Calculated properties

1. indium monophosphide, indium-on-phosphorus antisite defect (In_P), charge +2, spin 1, about C3v symmetry, nucleus: P with 4 In at 2.52 to 2.57 Å, 4.3 Å from the atom with the most spin, mean of 6 alike: DD-PBE0 on HSE06 geometries (remark: the ground state is unsure; the isotropic part lacks core polarization) A_iso(³¹P) 21.6 MHz, b(³¹P) (A∥ = a + 2b) 10.7 MHz
2. 3C-SiC [F-43m], Be on Si's site, 3C polytype, charge -1, spin 1/2, about C3v symmetry, nucleus: Si with 4 C at 1.88 to 1.89 Å, 3.47 Å from the atom with the most spin, mean of 3 alike: PBEsol on HSE06 geometries (remark: the isotropic part lacks core polarization) isotropic ²⁹Si hyperfine parameter A_iso 3.08 MHz, ²⁹Si anisotropic hyperfine parameter b (with A∥ = a + 2b) -0.23 MHz
3. reactant-side complex in the gas-phase protolytic ligand exchange NbBr5 + CH3CH(CH3)OH → Nb(CH3CH(CH3)O)Br4 + HBr, multiplicity = 1: PBE0-D3(BJ)//ωB97X-D3(BJ) (remark: not checked against measurements) enthalpy change from the free reactants at 298 K -79.7 kJ/mol
4. an intermediate of the gas-phase ligand exchange Sc(Me-amd)Cp2 + Si2H6 → ScHCp2 + CH3NC(CH3)N(CH3)SiH2SiH3, singlet, with both the old and the new bonds; Me-amd: N,N'-dimethylacetamidinate: ωB97X-D3(BJ) Si-N internuclear distance for the bond formed in going from reactants to products 2.05 Å, MBO of the Si–N bond that forms in the reaction 0.50
5. monoclinic ZrO2 [P21/c], C on O's site next to Si on Zr's site, charge -1, spin 1/2, on the O site with 4 Zr at a mean 2.21 Å, about C1 symmetry, nucleus: Zr with 6 O at 2.07 to 2.31 Å and 1 C at 2.57 Å, 2.57 Å from the atom with the most spin: HSE (remark: this charge is never the stable one; the isotropic part is numerically unsure by about 3 MHz; the isotropic part lacks core polarization) smallest-magnitude principal value of the ⁹¹Zr hyperfine tensor -9.69 MHz, ⁹¹Zr hyperfine interaction tensor eigenvalue of second-largest magnitude -9.84 MHz, ⁹¹Zr hyperfine interaction tensor eigenvalue of greatest magnitude -17.2 MHz
6. bare TiN(100), surface N atom (bonded to 5 Ti, and to Ti of the adsorbate; level with the adsorbate-free surface's top heavy atom) beside the adsorbed product of the step TiCl3* → TiCl2* + Cl* (earlier: TiCl4 dissociates at its bond to Cl), coverage 0.86 per nm²: r2SCAN on r2SCAN+rVV10 geometries (remark: the product may have lower forms) N Bader charge (ground state) -1.83 e, atoms-in-molecules (AIM) charge on N with the core vacancy present and its charge counted -1.52 e
7. free-standing ZrO2 slab (parent phase: monoclinic P21/c, orientation: (001), cation layers: 6), 2×1 cell, bare, 2 Sm on Zr sites and 1 O vacancy per 54 Å² cell, dopants in the outermost cation layer: LDA on r2SCAN+rVV10 geometries (remark: the same calculation in r2SCAN+rVV10 missed its lab check; the doped film is only metastable with the dopants in the middle; includes a rearrangement of a face with the dopants in the middle) E_seg relative to the middle of the film (negative means favorable) -0.639 eV per Sm
8. the reactant complex of the gas-phase protolysis WO2Cl2 + CH3C(O)OH → WO2(CH3C(O)O)Cl + HCl, singlet: ωB97M-V//ωB97X-D3(BJ) (remark: not checked against measurements) enthalpy change from the free reactants at 298 K -66.9 kJ/mol
9. amorphous indium gallium zinc oxide with an atomic ratio of In:Ga:Zn = 5:1:6, O atom (bonded to 1 In, 1 Ga and 1 Zn; 2.95 Å from the defect) at an O vacancy (charge 0; the missing O was bonded to 2 In and 2 Zn; nearest metals In at 1.8 Å, In at 1.9 Å, Zn at 2.0 Å, Zn at 2.6 Å and Ga at 3.7 Å): HSE06 on r2SCAN geometries (remark: such values missed their lab check; a learned potential made the glass) ¹⁷O quadrupolar coupling constant C_Q 4.69 MHz
10. reaction Ru(cymene)(tmm)* → Ru(cyclo[C(C(CH3)2)CHCHC(CH3)CHCH])(tmm)* + H* on Ru(0001) precovered with 10.1 H per nm², 1.59 nm² cell, cymene: p-cymene, tmm: trimethylenemethane: rev-vdW-DF2 (remark: the search may have missed a lower arrangement of the layer) transition-state C–H bond length for the bond being broken 1.45 Å, ν‡ (magnitude of the imaginary frequency, fixed slab) 789 1/cm, net adsorbate charge at the transition state from Bader analysis -0.12 e, ΔE_ZPE‡ for the forward reaction -0.13 eV
11. reaction SiH3N(CH3)2* → SiH2N(CH3)2* + H* on Si-terminated IrSi(011) (axes b < a < c) precovered with 3.8 N(CH3)2 per nm², in-plane cell area 1.57 nm²: rev-vdW-DF2 (remark: this method missed its lab check on clean surfaces' barriers; the layer rearranges into a higher form than its reference, and a lower one may exist; it may split as it lands) forward barrier Ea,fwd, referenced to the adsorbed reactant 0.29 eV
12. clean ZnO(10-10) (wurtzite), reaction Si2Cl6 → SiCl3* + SiCl3* (dissociative adsorption; SiCl3 = trichlorosilyl), A = 1.34 nm² per surface cell: transition-state theory on ωB97M-V//r2SCAN+rVV10 (remark: r2SCAN+rVV10 missed its lab check on barriers) log10 k (s⁻¹) for barrier crossing from the adsorbed state, 100 °C 8.2, log10 k (s⁻¹) for barrier crossing from the adsorbed state, 200 °C 9.1, log10 k (s⁻¹) for barrier crossing from the adsorbed state, 300 °C 9.7, log10 k (s⁻¹) for barrier crossing from the adsorbed state, 400 °C 10.1